Simulation summary

We ran DFT-r2SCAN on ZrNi4Rh in F-43m and found that its modulus of rigidity (G) is 104 GPa, its Young's modulus E is 267 GPa, its negative ratio of transverse to axial strain is 0.29, its mass density is 9.42 g/cm³, its bulk modulus B is 209 GPa and its universal anisotropy index A^U is 0.01.

We ran DFT-r2SCAN on rhombohedral Y₈Ge₃Se₄S in R3̄m and found that its ρ × λ (worst axis) is 29.2 ×10⁻¹⁶ Ω m².